First-principles data

Calculations on Ca₆Bi₃P [P2₁/c] with r2SCAN+rVV10 shifted to the HSE06 gap yield a static refractive index n(0) of 3.10, a high-frequency dielectric constant of 9.59, a n at 589 nm of 4.00, a birefringence in the long-wavelength limit of 0.082, a refractive-index anisotropy at 589 nm of 0.307 and an E_onset (direct absorption, α = 1/μm) of 1.30 eV.

With r2SCAN shifted to the HSE06 gap, we obtain for KNaSn2F6 [R3] a static refractive index n(0) of 1.61, a high-frequency dielectric constant of 2.59, a n at 589 nm of 1.64, a birefringence in the long-wavelength limit of 0.030, a refractive-index anisotropy at 589 nm of 0.039 and an Abbe no. of 27.

Calculations on Cs2LiSrBr5 [Cmc21] with r2SCAN+rVV10 shifted to the HSE06 gap yield a static refractive index n(0) of 1.69, a high-frequency dielectric constant of 2.85, a n at 589 nm of 1.71, a birefringence in the long-wavelength limit of 0.016, a refractive-index anisotropy at 589 nm of 0.017 and an Abbe no. of 38.

Calculations on AgPuS₂ [P2₁/m] with r2SCAN shifted to the HSE06 gap yield a static refractive index n(0) of 2.43, a high-frequency dielectric constant of 5.89, a n at 589 nm of 2.59, a birefringence in the long-wavelength limit of 0.202, a refractive-index anisotropy at 589 nm of 0.310 and an E_onset (direct absorption, α = 1/μm) of 2.66 eV.

Calculations on Cs₂Y₂US₆ [C2/m] with r2SCAN+rVV10 shifted to the HSE06 gap yield a static refractive index n(0) of 2.03, a high-frequency dielectric constant of 4.13, a n at 589 nm of 2.10, a birefringence in the long-wavelength limit of 0.113, a refractive-index anisotropy at 589 nm of 0.137 and an Abbe no. of 20.

With r2SCAN+rVV10 shifted to the HSE06 gap, we obtain for TaOCl2 [C2/m] a static refractive index n(0) of 2.22, a high-frequency dielectric constant of 4.95, a n at 589 nm of 2.38, a birefringence in the long-wavelength limit of 0.420, a refractive-index anisotropy at 589 nm of 0.573 and an E_onset (direct absorption, α = 1/μm) of 2.12 eV.

With r2SCAN+rVV10 shifted to the HSE06 gap, we obtain for SiAsS [P1̄] a static refractive index n(0) of 2.65, a high-frequency dielectric constant of 7.04, a n at 589 nm of 2.87, a birefringence in the long-wavelength limit of 0.319, a refractive-index anisotropy at 589 nm of 0.462 and an E_onset (direct absorption, α = 1/μm) of 2.55 eV.

With r2SCAN+rVV10 shifted to the HSE06 gap, we obtain for monoclinic K₂TeCl₆ a static refractive index n(0) of 1.98, a high-frequency dielectric constant of 3.93, a n at 589 nm of 2.08, a birefringence in the long-wavelength limit of 0.005, a refractive-index anisotropy at 589 nm of 0.002 and an Abbe no. of 12.

Calculations on C₈H₁₃BaCoNO₁₀ [P1̄] with r2SCAN+U+rVV10 shifted to the HSE06 gap yield a static refractive index n(0) of 1.64, a high-frequency dielectric constant of 2.70, a n at 589 nm of 1.66, a birefringence in the long-wavelength limit of 0.067, a refractive-index anisotropy at 589 nm of 0.071 and an Abbe no. of 53.

Calculations on KTlGeSe₃ [C2/m] with r2SCAN+rVV10 shifted to the HSE06 gap yield a static refractive index n(0) of 2.54, a high-frequency dielectric constant of 6.47, a n at 589 nm of 2.91, a birefringence in the long-wavelength limit of 0.194, a refractive-index anisotropy at 589 nm of 0.251 and an E_onset (direct absorption, α = 1/μm) of 2.27 eV.

Calculations on CuAu-ordered Ga₀.₅Al₀.₅As with r2SCAN shifted to the HSE06 gap yield a static refractive index n(0) of 3.03, a high-frequency dielectric constant of 9.20, a n at 589 nm of 3.45, a birefringence in the long-wavelength limit of 0.001, a refractive-index anisotropy at 589 nm of 0.019 and an E_onset (direct absorption, α = 1/μm) of 1.96 eV.

Calculations on RbK3Zn2Sn2 [Pm] with r2SCAN shifted to the HSE06 gap yield a static refractive index n(0) of 3.10, a high-frequency dielectric constant of 9.62, a n at 589 nm of 4.41, a birefringence in the long-wavelength limit of 0.656, a refractive-index anisotropy at 589 nm of 1.520 and an E_onset (direct absorption, α = 1/μm) of 1.00 eV.

With r2SCAN+U shifted to the HSE06 gap, we obtain for Li₃CoO₃ [P1̄] a static refractive index n(0) of 1.90, a high-frequency dielectric constant of 3.60, a n at 589 nm of 1.97, a birefringence in the long-wavelength limit of 0.220, a refractive-index anisotropy at 589 nm of 0.260 and an Abbe no. of 15.

With r2SCAN+U shifted to the HSE06 gap, we obtain for Y₂NiCoO₆ [P2₁/c] a static refractive index n(0) of 2.69, a high-frequency dielectric constant of 7.21, a n at 589 nm of 4.17, a birefringence in the long-wavelength limit of 0.064, a refractive-index anisotropy at 589 nm of 0.860 and an E_onset (direct absorption, α = 1/μm) of 2.07 eV.

Calculations on double perovskite Sr₂LuRuO₆ with r2SCAN shifted to the HSE06 gap yield a static refractive index n(0) of 2.26, a high-frequency dielectric constant of 5.09, a n at 589 nm of 2.41, a birefringence in the long-wavelength limit of 0.022, a refractive-index anisotropy at 589 nm of 0.044 and an E_onset (direct absorption, α = 1/μm) of 2.88 eV.

With r2SCAN shifted to the HSE06 gap + SOC, we obtain for KTlAl₂Br₈ [R3̄] a static refractive index n(0) of 1.79, a high-frequency dielectric constant of 3.21, a n at 589 nm of 1.83, a birefringence in the long-wavelength limit of 0.012, a refractive-index anisotropy at 589 nm of 0.013 and an Abbe no. of 30.